Simulation summary

PET-OMat-S (machine-learned potential) predicts that hexagonal CSi3 (P-6m2, No. 187) (+2.25% biaxial strain in the (0001) plane) (remark: without LO-TO splitting) has a highest optical phonon frequency at Γ of 754 cm-1.
r²SCAN predicts that monoclinic InAl3N3As (Pm, No. 6) (at 4 GPa) (remark: without LO-TO splitting) has a highest optical phonon frequency at Γ of 744 cm-1.
GGA-PBEsol predicts that LaPtSbO6 (P312) (+1.6% biaxial strain in the (0001) plane, other dimensions held) (remark: without LO-TO splitting) has a highest optical phonon frequency at Γ of 638 cm-1.
HSE gives hexagonal Sc2SbBi (P6_3/mmc, No. 194) (at 1.5 GPa) (remark: without LO-TO splitting) a highest optical phonon frequency at Γ of 266 cm-1.
GGA-PBEsol predicts that PdCu6Zn (P4/mmm) (remark: without LO-TO splitting) has a highest optical phonon frequency at Γ of 248 cm-1.
MACE-MPA-0 (machine-learned potential) predicts that tetragonal Sr4CdO5 (strontium cadmium oxide) (I4/mmm, No. 139) (remark: without LO-TO splitting) has a highest optical phonon frequency at Γ of 477 cm-1.
r²SCAN gives tetragonal Mg-Ag-Sn compound MgAg2Sn (P4/mmm, No. 123) (remark: without LO-TO splitting) a highest optical phonon frequency at Γ of 224 cm-1.
SevenNet-l3i5 (machine-learned potential) gives orthorhombic WSi3O8 (Immm, No. 71) (remark: without LO-TO splitting) a highest optical phonon frequency at Γ of 942 cm-1.
GGA-PBEsol gives orthorhombic BaCaZnTe3 (barium calcium zinc telluride) (Cmcm, No. 63) (remark: without LO-TO splitting) a highest optical phonon frequency at Γ of 207 cm-1.
GGA-PBEsol gives tetragonal Au-Ag-Ni compound Au3AgNi2 (P4/mmm, No. 123) (remark: without LO-TO splitting) a highest optical phonon frequency at Γ of 223 cm-1.
GGA-PBEsol gives tetragonal Cu-Hf-Bi compound CuHf2Bi3 (P-4m2, No. 115) (remark: without LO-TO splitting) a highest optical phonon frequency at Γ of 146 cm-1.
MACE-MPA-0 (machine-learned potential) gives TaV2N3 (P4/mmm) (remark: without LO-TO splitting) a highest optical phonon frequency at Γ of 512 cm-1.
HSE predicts that tetragonal LaCoNiAs2 (lanthanum cobalt nickel arsenide) (I-4m2, No. 119) (-1% uniaxial strain along [001]) (remark: doubtful; without LO-TO splitting) has a highest optical phonon frequency at Γ of 221 cm-1.
GGA-PBEsol predicts that orthorhombic Pt-Pd-Cd compound Pt2Pd2Cd (Immm, No. 71) (remark: without LO-TO splitting) has a highest optical phonon frequency at Γ of 191 cm-1.
PET-MAD-S 1.6 (machine-learned potential) gives tetragonal Sr4MgS5 (strontium magnesium sulfide) (I4/mmm, No. 139) (remark: without LO-TO splitting) a highest optical phonon frequency at Γ of 356 cm-1.
LDA predicts that tetragonal CuAgIn2S4 (copper silver indium sulfide) (I-4, No. 82) (remark: without LO-TO splitting) has a highest optical phonon frequency at Γ of 329 cm-1.
CHGNet 0.3.0 (machine-learned potential) predicts that rhombohedral Cd5STe4 (R3m, No. 160) (remark: without LO-TO splitting) has a highest optical phonon frequency at Γ of 190 cm-1.
SevenNet-l3i5+D3(BJ) (machine-learned potential) predicts that orthorhombic CaIn2O4 (calcium indium oxide) (Cmcm, No. 63) (remark: without LO-TO splitting) has a highest optical phonon frequency at Γ of 608 cm-1.
GGA-PBEsol gives tetragonal Zr-Pd-Zn compound Zr4PdZn (P4/mmm, No. 123) (remark: without LO-TO splitting) a highest optical phonon frequency at Γ of 216 cm-1.
PET-MAD-S 1.6 (machine-learned potential) gives tetragonal Au2CdSnTe4 (gold cadmium tin telluride) (I-42m, No. 121) (remark: without LO-TO splitting) a highest optical phonon frequency at Γ of 170 cm-1.
GGA-PBEsol predicts that MgPb3Sn2Se6 (P3m1) (remark: without LO-TO splitting) has a highest optical phonon frequency at Γ of 229 cm-1.
r²SCAN predicts that monoclinic AcInSe2 (actinium indium selenide) (P2_1/m, No. 11) (on the lattice of AcInTe2) (remark: without LO-TO splitting) has a highest optical phonon frequency at Γ of 158 cm-1.
GGA-PBEsol predicts that monoclinic Mo-Fe compound MoFe5 (C2/m, No. 12) (remark: without LO-TO splitting) has a highest optical phonon frequency at Γ of 317 cm-1.
PET-OMAD-S+D3(BJ) (machine-learned potential) gives rhombohedral AuIrS2 (gold iridium sulfide) (R-3m, No. 166) (remark: without LO-TO splitting) a highest optical phonon frequency at Γ of 478 cm-1.